Computed values

Q: What does r2SCAN+rVV10 give for a freestanding Al2O3 thin film with (001) surfaces and 5 cation layers derived from the bulk θ structure (C2/m) (indices defined for lattice constants 11.8, 2.9, 5.6 Å, nothing adsorbed) (remark: not checked against measurements)?
A: The mean M–(μ_2-O) bond distance on the face with the higher vacuum energy level is 1.71 Å, the average net Bader charge of O with 2 cation neighbors at the face with the higher E_vac is -1.61 e, the mean M–(μ_3-O) bond distance on the face with the higher vacuum energy level is 1.79 Å and the average net Bader charge of O with 3 cation neighbors at the face with the higher E_vac is -1.68 e.

Q: What does r2SCAN+rVV10 give for a free-standing (101) film of 6 cation layers cut from polar orthorhombic (Pmn21) HfO2 (indexed on a 3.4 × 5.1 × 3.8 Å cell, 1×2 cell, with 1 × (O²⁻ added on the positive face and O²⁻ taken off on the negative face) per 52 Å² cell) (remark: not checked against measurements; it may have no barrier to the lower form; only metastable)?
A: The mean bond length of oxygen with 2 cation neighbours on the positively polarised face is 1.98 Å, the average q_Bader of O bound to 2 cations (P+ face) is -1.24 e, the mean bond length of oxygen with 3 cation neighbours on the positively polarised face is 2.18 Å and the average q_Bader of O bound to 3 cations (P+ face) is -1.32 e.

Q: What does r2SCAN+rVV10 give for a slab model of the monoclinic ZrO2 (-111) surface (P21/c, free-standing, 8 cation layers) (after in-plane lattice relaxation, areas referred to the as-cut slab, bare surfaces) (remark: not checked against measurements)?
A: The ⟨M–O⟩ bond length of 2-coordinated surface O atoms is 1.98 Å, the mean net Bader charge of surface O coordinated to 2 metal atoms is -1.21 e, the ⟨M–O⟩ bond length of 3-coordinated surface O atoms is 2.15 Å, the mean net Bader charge of surface O coordinated to 3 metal atoms is -1.33 e, the ⟨M–O⟩ bond length of 4-coordinated surface O atoms is 2.20 Å and the mean net Bader charge of surface O coordinated to 4 metal atoms is -1.36 e.

Task: estimate the r2SCAN+rVV10 result for a slab model of the monoclinic Hf0.5Zr0.5O2 (-111) surface (P21/c, free-standing, 5 cation layers) (alternating Hf/Zr planes, under -1.5% in-plane biaxial strain, no adsorbates) (remark: not checked against measurements).
Answer: mean bond distance from O to its 2 nearest-neighbor cations at the surface where the vacuum level is lower 1.97 Å, mean Bader charge on O atoms coordinated by 2 cations on the lower-vacuum-level face -1.20 e, mean bond distance from O to its 3 nearest-neighbor cations at the surface where the vacuum level is lower 2.12 Å, mean Bader charge on O atoms coordinated by 3 cations on the lower-vacuum-level face -1.33 e, mean bond distance from O to its 4 nearest-neighbor cations at the surface where the vacuum level is lower 2.18 Å and mean Bader charge on O atoms coordinated by 4 cations on the lower-vacuum-level face -1.36 e

Q: What does r2SCAN+rVV10 give for a freestanding (100) film of orthorhombic TiO2 (brookite, space group Pbca) with a thickness of 5 cation layers (indices defined for lattice constants 9.2, 5.4, 5.1 Å, nothing adsorbed) (remark: not checked against measurements)?
A: The mean M–(μ_2-O) bond distance on the face with the higher vacuum energy level is 1.82 Å, the average net Bader charge of O with 2 cation neighbors at the face with the higher E_vac is -1.04 e, the mean M–(μ_3-O) bond distance on the face with the higher vacuum energy level is 1.96 Å and the average net Bader charge of O with 3 cation neighbors at the face with the higher E_vac is -1.17 e.